DFT results

a-In–Ga–Zn–O with cation ratio In:Ga:Zn = 3:1:2, In atom (neighbours O at 2.15, 2.16, 2.20, 2.26 and 2.27 Å; H at 1.78 Å; nearest metal Ga at 3.13 Å; 1.78 Å from the defect) at interstitial H (charge -1; as H on metal; nearest metals In at 1.8 Å, Zn at 1.8 Å, In at 2.8 Å, Zn at 2.8 Å and Zn at 3.0 Å) by HSE06 on r²SCAN geometries (remark: such values missed their lab check, which had only other elements; a learned potential made the glass; usually not the lowest form at this charge; includes a lasting rearrangement of the glass) → ¹¹⁵In nuclear quadrupole coupling constant (C_Q) -280 MHz, electric field gradient asymmetry parameter 0.47
a-InGaZnO4 at a low density of 5.53 g/cm³, In atom (bonded to 6 O; to 5 O without the defect; 2.79 Å from the defect) at interstitial H (charge -1; as a hydroxyl; nearest metals Zn at 2.4 Å, Ga at 2.5 Å, In at 2.5 Å, In at 2.8 Å and Ga at 3.2 Å) by LAK on r²SCAN geometries (remark: such values missed their lab check, which had only other elements; a learned potential made the glass; metals trap two of the electrons, and in HSE06 such forms are almost never as stable as charge +1; includes a lasting rearrangement of the glass) → ¹¹⁵In nuclear quadrupole coupling constant (C_Q) -278 MHz
amorphous ternary oxide containing indium and gallium in a mole ratio of 3 to 1, In atom (bonded to 5 O at 2.05 to 2.30 Å), pristine structure from quench run 4 by r²SCAN with semicore states (remark: such values missed their lab check, which had only other elements; a learned potential made the glass) → ¹¹⁵In nuclear quadrupole coupling constant (C_Q) -161 MHz
amorphous In-Ga-Zn oxide (In:Ga:Zn = 1:1:4), In atom (bonded to 5 O; 3.82 Å from the defect) at an O vacancy (charge 0; the missing O was bonded to 4 Zn; nearest metals Zn at 1.5 Å, Zn at 1.8 Å, Zn at 1.9 Å, Zn at 2.8 Å and Zn at 3.3 Å) by HSE06 on r²SCAN geometries (remark: such values missed their lab check, which had only other elements; a learned potential made the glass) → ¹¹⁵In nuclear quadrupole coupling constant (C_Q) 259 MHz
a-In–Ga–Zn–O with cation ratio In:Ga:Zn = 4:1:1, In atom (bonded to 6 O at 2.08 to 2.33 Å), pristine structure from quench run 1 by r²SCAN with semicore states (remark: such values missed their lab check, which had only other elements; a learned potential made the glass) → ¹¹⁵In nuclear quadrupole coupling constant (C_Q) -194 MHz
amorphous In-Zn oxide (In:Zn = 1:2), In atom (bonded to 5 O; 2.62 Å from the defect) at an O vacancy (charge +2; the missing O was bonded to 3 In and 2 Zn; nearest metals Zn at 2.2 Å, In at 2.4 Å, In at 2.4 Å, Zn at 2.4 Å and In at 2.6 Å) by r2SCAN (remark: such values missed their lab check, which had only other elements; a learned potential made the glass) → ¹¹⁵In nuclear quadrupole coupling constant (C_Q) 214 MHz, electric field gradient asymmetry parameter 0.74
amorphous ternary oxide containing indium and gallium in a mole ratio of 2 to 1, In atom (bonded to 5 O at 2.06 to 2.45 Å), pristine structure from quench run 1 by r2SCAN (remark: such values missed their lab check, which had only other elements; a learned potential made the glass) → ¹¹⁵In nuclear quadrupole coupling constant (C_Q) 264 MHz, electric field gradient asymmetry parameter 0.14
a-In–Ga–Zn–O with cation ratio In:Ga:Zn = 1:1:2, In atom (bonded to 5 O at 2.07 to 2.38 Å), pristine structure from quench run 3 by LAK on r²SCAN geometries (remark: such values missed their lab check, which had only other elements; a learned potential made the glass) → ¹¹⁵In nuclear quadrupole coupling constant (C_Q) 188 MHz
a-In–Ga–Zn–O with cation ratio In:Ga:Zn = 10:1:1, In atom (neighbours O at 2.05, 2.15, 2.16 and 2.18 Å; H at 1.84 Å; nearest metal In at 3.21 Å; 1.84 Å from the defect) at interstitial H (charge -1; as H on metal; nearest metals In at 1.8 Å, In at 1.9 Å, Ga at 3.1 Å, Ga at 3.3 Å and In at 3.3 Å) by HSE06 on r²SCAN geometries (remark: such values missed their lab check, which had only other elements; a learned potential made the glass; usually not the lowest form at this charge; includes a lasting rearrangement of the glass) → ¹¹⁵In nuclear quadrupole coupling constant (C_Q) 219 MHz, electric field gradient asymmetry parameter 0.82
a-In–Ga–Zn–O with cation ratio In:Ga:Zn = 2:2:1, In atom (with a share of the trapped electrons; neighbours O at 2.08, 2.28, 2.32 and 2.46 Å; nearest metal Zn at 2.61 Å; 3.8 Å from the defect) at interstitial H (charge -1; as a hydroxyl; nearest metals Zn at 2.4 Å, In at 2.7 Å, In at 2.8 Å, Ga at 2.9 Å and In at 3.1 Å) by LAK on r²SCAN geometries (remark: such values missed their lab check, which had only other elements; a learned potential made the glass; metals trap two of the electrons, and in HSE06 such forms are almost never as stable as charge +1) → ¹¹⁵In nuclear quadrupole coupling constant (C_Q) -340 MHz, electric field gradient asymmetry parameter 0.52
a-In–Ga–Zn–O with cation ratio In:Ga:Zn = 2:1:1, In atom (bonded to 6 O at 2.16 to 2.29 Å), pristine structure from quench run 2 by r²SCAN with semicore states (remark: such values missed their lab check, which had only other elements; a learned potential made the glass) → ¹¹⁵In nuclear quadrupole coupling constant (C_Q) 150 MHz
amorphous ternary oxide containing indium and gallium in a mole ratio of 1 to 5, In atom (bonded to 5 O; 2.95 Å from the defect) at an O vacancy holding two H (charge 0; as two H on metals; the missing O was bonded to 3 Ga; nearest metals Ga at 2.0 Å, Ga at 2.0 Å, Ga at 2.5 Å, Ga at 3.2 Å and Ga at 3.6 Å) by LAK on r²SCAN geometries (remark: such values missed their lab check, which had only other elements; a learned potential made the glass) → ¹¹⁵In nuclear quadrupole coupling constant (C_Q) 250 MHz